First-principles data

cubic PtCu<sub>7</sub> [Fm-3m] by r2SCAN+rVV10 → magnetic moment 0.00 Bohr magnetons per atom